| Formula | Symmetry | Functional | Shear modulus (Hill average) [GPa] | Young's modulus (Hill average) [GPa] | Poisson's ratio (Hill average) | Vickers hardness (empirical estimate) [GPa] | Longitudinal speed of sound in a polycrystal [km/s] | Transverse speed of sound in a polycrystal [km/s] |
|---|---|---|---|---|---|---|---|---|
| GaAlNP | Pmm2 | DFT-PBE | 65.50 | 164.6 | 0.256 | 9.891 | 7.260 | 4.156 |